Computed values

- Ta2Rh2In, (001)-oriented film, about 8 Å thick (on the ordered crystal's own axes), with Nb for the outermost Ta: HSE06 calculated bandgap 0.00 eV